Computed values

Formula & Symmetry & Functional & Magnetic moment [Bohr magnetons per atom] \\
\hline
rhombohedral scandium chromium sulfide (ScCr3S6) & R3, rhombohedral & DFT (r2SCAN) & 0.90 \\
CsRbAu2I6 & I-4m2 & HSEsol & 0.00 \\
Ir5Pt4Pb & P4/mmm & DFT (PBE) & 0.00 \\
MnO(OH) & Pmn21 & r2SCAN+U+rVV10 & 0.00 \\
monoclinic potassium iron chloride (K3Fe2Cl9) & C2, monoclinic & r2SCAN+U+rVV10 & 0.00 \\
trigonal Rb3SbS2F4 & P3m1, trigonal & r2SCAN+rVV10 & 0.00 \\
triclinic hafnium nickel rhodium arsenide (Hf5Ni4Rh2As6) & P1, triclinic & DFT (r2SCAN) & 0.00 \\
Tl2ZnS2 & Ibam & r2SCAN+rVV10 & 0.00 \\